With HSE06 hybrid DFT, we obtain for the tungsten-aluminum pair (W_Hf–Al_Zr) in Hf1 O4 Zr1 in Pc (polar orthorhombic phase, Hf and Zr in alternate (001) planes, charge 0, spin 1/2, about C1 symmetry, nucleus: Hf with 7 O at 2.03 to 2.35 Å, 3.51 Å from the atom with the most spin) (remark: hardly checked against measurements for such a metal; the isotropic part lacks core polarization) a ¹⁷⁷Hf principal hyperfine coupling constant (smallest in magnitude) of 16.1 MHz, a ¹⁷⁷Hf HFC principal value Aii (second largest in magnitude) of 16.6 MHz and a hafnium-177 hyperfine interaction tensor eigenvalue farthest from zero of 18.8 MHz.